Calculated properties

[HSE06-D3(BJ)//r²SCAN+rVV10 with a ωB97M-V cluster correction] α-cristobalite SiO2(101) with 4.9 single silanols per nm², reaction O-AlMe(OiPr)* + H2O2 → O-Al(OMe)(OiPr)* + H2O (oxidant's insertion; following O-H* + AlMe2(OiPr) → O-AlMe(OiPr)* + CH4; the grafted Al is bonded to one O and one OH of the surface), 1.63 nm² cell (remark: not checked against measurements): reactant adsorption energy (negative if bound) = -0.81 eV, ΔE from infinitely separated reactants to infinitely separated products = -3.76 eV, energy of reaction with all products still adsorbed, relative to the isolated reactants = -4.28 eV, E_des of the gas-phase product = 0.52 eV
[r²SCAN+rVV10] clean α-Al₂O₃(0001), ligand transfer O* + COF2 → O-COF* + F*, which hands F to a top Al atom (originally bonded to 3 O), 1.37 nm² surface cell (remark: not checked against measurements): adsorption energy before reaction (negative if bound) = -1.33 eV, reaction energy referenced to the separated reactants = -2.28 eV, reaction energy from the separated reactants to the product, at the best site found = -2.83 eV
[r²SCAN+rVV10] Ge(111):H (1 H per top Ge), etch step (*Ge)3GeH + I(g) → (*Ge)3Ge• + HI(g) (I• taking H), 1.25 nm² surface cell (remark: not checked against measurements; without the halogen atom's spin-orbit coupling): reactant adsorption energy (negative if bound) = -0.66 eV, relative energy of the separated products (separated reactants = 0) = -0.25 eV
[RPBE//r²SCAN+rVV10] β-phase Si₃N₄ (0001) surface functionalized with OH at 6.0 groups/nm² and NH at 6.0 groups/nm², etch step (*N)2(*NH)SiF + HCl(g) → (*N)2SiClF···*NH2 (HCl adding across the Si-N back bond (to *NH)), 1.50 nm² surface cell (remark: not checked against measurements; the surface is metastable, as it has a lower form): reactant adsorption energy (negative if bound) = -0.04 eV
[RPBE//r²SCAN+rVV10] mono-H-terminated Si(100)-(2×1) (one H bonded to each dimer atom), etch step Cl2(g) → Cl (held as an anion, near the surface but with no covalent bond to it) + Cl (on its neighbour Si), with the surface's Si-Si parted (the first reaction of Cl2 near the Si-Si back bond of (*Si)2(*SiH)SiCl), 1.18 nm² surface cell (remark: not checked against measurements; a structure isn't fully relaxed): adsorption energy before reaction (negative if bound) = 0.12 eV, reaction energy referenced to the separated reactants = 0.32 eV
[RPBE//r²SCAN+rVV10] clean GaAs(001)(2×4)-β2, reaction Zn(C2H5)2(g) → ZnC2H5* + C2H5* (dissociative adsorption; ZnC2H5 goes to the As atom and C2H5 to the Ga atom) at a threefold atom at the trench's edge and the dimer atom that it bears (bare Ga and bare As), 2.55 nm² surface cell (remark: not checked against measurements): adsorption energy before reaction (negative if bound) = 0.35 eV, energy of reaction, from isolated reactants to product = -0.64 eV